| crystal | symmetry | functional | computed VBM–CBM gap [eV] |
|---|---|---|---|
| hexagonal Pb1 S2 Zn1 | P$\bar{6}$m2, hexagonal | PBE0@PBE | 2.52 |